DFT results

## InBP2 (R3m, No. 160), (11-20) surface, 7.4 Å film
GGA-PBEsol results
remark: doubtful: it includes the strain energy of another functional's geometry
γ_surf: 0.26 J m-2

## zirconium oxysulfide (P213, No. 198), (001) surface, 8.6 Å film
LDA results
remark: doubtful: it includes the strain energy of another functional's geometry
γ_surf: 1.56 J m-2

## TaW5 (P2/m), (100) surface, 10.9 Å film
PET-OMat-S (machine-learned potential) results
γ_surf: 3.64 J m-2

## PtNi2Cu2Al5 (P3m1, No. 156), (11-20) surface, 6.0 Å film
GGA-PBE results
remark: doubtful: it includes the strain energy of another functional's geometry
γ_surf: 1.54 J m-2

## MgZn5O6 (P31m), (10-10) surface, 9.7 Å film
GGA-PBEsol results
γ_surf: 1.06 J m-2

## indium(III) nitride (F-43m, No. 216), (110) surface, 5.3 Å film
GGA-PBEsol results
γ_surf: 1.51 J m-2

## chalcopyrite silver gallium telluride, (110) surface, 11.1 Å film
PET-OMat-S (machine-learned potential) results
γ_surf: 0.21 J m-2

## PtCoO2 (R-3m), (11-20) surface, 5.6 Å film
LDA results
remark: doubtful: it includes the strain energy of another functional's geometry
γ_surf: 2.24 J m-2

## BaSbBr (Fdd2, No. 43), (010) surface, 5.1 Å film
PW91 results
γ_surf: 0.28 J m-2

## Y2Al2GeSi (Amm2, No. 38), (010) surface, 4.0 Å film
GGA-PBE results
remark: doubtful: it includes the strain energy of another functional's geometry
γ_surf: 1.24 J m-2

## Ni3Sn2Sb2 (C2/m, No. 12), (001) surface, 5.1 Å film
GGA-PBEsol results
γ_surf: 0.81 J m-2

## NaMoSO (R3m), (11-20) surface, 7.6 Å film
PET-MAD-S 1.6 (machine-learned potential) results
remark: doubtful: the cells may differ in a second way, such as a distortion that only some of them made, so their differences needn't come from the stated change
γ_surf: 0.13 J m-2

## KLaTi2O6 (I-42m), (100) surface, 5.5 Å film
r2SCAN+rVV10 results
γ_surf: 1.14 J m-2

## TaSiC2 (R3m, No. 160), (11-20) surface, 8.0 Å film
GGA-PBEsol results
γ_surf: 2.09 J m-2

## W2MoSi6 (Fmmm, No. 69), (001) surface, 6.8 Å film
rev-vdW-DF2 results
remark: doubtful: it includes the strain energy of another functional's geometry
γ_surf: 2.60 J m-2

## Ti2HgSn (Pmmm), (110) surface, 7.3 Å film
LDA results
remark: doubtful: it includes the strain energy of another functional's geometry
γ_surf: 1.38 J m-2

## hcp hafnium (P63/mmc, No. 194), (10-10) surface, 8.2 Å film
GGA-PBE results
remark: doubtful: it includes the strain energy of another functional's geometry
γ_surf: 1.85 J m-2

## CoNiGeSi (Pmn21, No. 31), (010) surface, 10.6 Å film
PW91 results
remark: doubtful: it includes the strain energy of another functional's geometry
γ_surf: 1.99 J m-2

## Ru3Ni (Cmc21, No. 36), (110) surface, 4.5 Å film
r²SCAN results
remark: doubtful: it includes the strain energy of another functional's geometry
γ_surf: 3.18 J m-2

## Be3HgS2Se2 (R3m, No. 160), (11-20) surface, 7.3 Å film
GGA-PBEsol results
γ_surf: 0.20 J m-2

## MoP (P-6m2), (11-20) surface, 8.1 Å film
SevenNet-l3i5 (machine-learned potential) results
γ_surf: 1.72 J m-2

## Zr2Al (I4/mcm, No. 140), (101) surface, 16.9 Å film
PET-MAD-S 1.6 (machine-learned potential) results
γ_surf: 1.76 J m-2

## Li9Al4 (C2/m, No. 12), (001) surface, 10.3 Å film
PET-OMat-S (machine-learned potential) results
γ_surf: 0.66 J m-2

## NbW2Mo (Imm2), (010) surface, 6.8 Å film
GGA-PBE results
γ_surf: 3.03 J m-2